Simulation summary

r2SCAN run on a-InGaZnO4, O atom (bonded to 2 In and 2 Ga; 2.93 Å from the defect) at an O vacancy holding one H (charge +1; as H on metal; the missing O was bonded to 2 Ga and 1 Zn; nearest metals Ga at 1.8 Å, Zn at 2.0 Å, Ga at 2.8 Å, Zn at 3.2 Å and In at 3.3 Å) (remark: not checked against measurements; a learned potential made the glass; without the cell's charged background, about 0.2 eV higher per unit of positive charge; with the core hole its sign may differ) finished: O 1s binding energy shift in the initial-state approximation, relative to the O mean in the pristine film = 0.47 eV, change in the atom's initial-state O 1s binding energy on introducing the defect = -0.06 eV
r²SCAN+rVV10 run on otherwise H-terminated GaN(0001), reaction GaH(g) + NH2* → NH(GaH2)* (insertion in a surface bond) at a surface Ga atom, H adatoms at 0.75 per surface atom, one of them on an adjacent Ga, 1.05 nm² cell (remark: not checked against measurements; the surface rearranged as it relaxed) finished: reactant adsorption energy (negative if bound) = -3.13 eV, reaction energy with the separated reactants as the zero of energy, to the product = -2.27 eV